Simulation summary

AgCrSnS4 (space group Imma), 600 K | r²SCAN | a-axis lattice thermal conductivity of a single 100 nm grain 1.4 W/m·K | lattice contribution to the thermal conductivity along b within one grain of size 100 nm 1.4 W/m·K | single-grain lattice thermal conductivity κl (c axis, 100 nm grain) 1.1 W/m·K
CaIrIn4 (space group Pmma) | HSE06 with spin–orbit coupling | electrical conductivity per relaxation time σ/τ of the undoped material at 300 K 260 ×10¹⁸ per Ω m s | electrical conductivity per relaxation time σ/τ of the undoped material at 600 K 260 ×10¹⁸ per Ω m s | electrical conductivity per relaxation time σ/τ of the undoped material at 900 K 250 ×10¹⁸ per Ω m s